Simulation summary

According to r2SCAN, V2Pd8NiRu (space group C2/m) has a density of electronic states g(E) within roughly 0.4 eV on either side of the Fermi level of 1.050 states/eV per atom.
At the r2SCAN level, RuNiP (space group F-43m) shows a density of electronic states g(E) within roughly 0.4 eV on either side of the Fermi level of 0.513 states/eV per atom and a maximum zone-centre vibrational frequency of the computational cell of 426.1 cm⁻¹.
At the optB88-vdW level, Nb2Se (space group P4/nmm) shows a density of electronic states g(E) within roughly 0.4 eV on either side of the Fermi level of 0.616 states/eV per atom.
According to mBEEF, Hf3TiRh2 (space group P4mm) has a density of electronic states g(E) within roughly 0.4 eV on either side of the Fermi level of 0.691 states/eV per atom.
According to vdW-DF-C09, TiVMoTe6 (space group Cm) has a density of electronic states g(E) within roughly 0.4 eV on either side of the Fermi level of 0.564 states/eV per atom.
According to HISS, TaPt (space group P4/mmm) has a density of electronic states g(E) within roughly 0.4 eV on either side of the Fermi level of 0.344 states/eV per atom and a maximum zone-centre vibrational frequency of the computational cell of 215.4 cm⁻¹.
At the r2SCAN level, NiW3B4 (space group Cm) shows a density of electronic states g(E) within roughly 0.4 eV on either side of the Fermi level of 0.346 states/eV per atom and a maximum zone-centre vibrational frequency of the computational cell of 758.2 cm⁻¹.
According to LDA, RuPt3 (space group Pm-3m) has a density of electronic states g(E) within roughly 0.4 eV on either side of the Fermi level of 1.375 states/eV per atom.
At the HSE06 level, BaZn2Bi2 (space group Fmmm) shows a density of electronic states g(E) within roughly 0.4 eV on either side of the Fermi level of 0.225 states/eV per atom.
According to HSE03, Mg6La4CuAg (space group Fmm2) has a density of electronic states g(E) within roughly 0.4 eV on either side of the Fermi level of 0.735 states/eV per atom and an energy relative to the composition-weighted average of Mg3La2Ag and Mg3La2Cu in their Pmm2 forms of 1.501 meV/atom.
According to LAK, TiZr2Ag (space group Cmmm) has a density of electronic states g(E) within roughly 0.4 eV on either side of the Fermi level of 0.806 states/eV per atom.
At the HSE12 level, V5Cu (space group P2/m) shows a density of electronic states g(E) within roughly 0.4 eV on either side of the Fermi level of 0.560 states/eV per atom.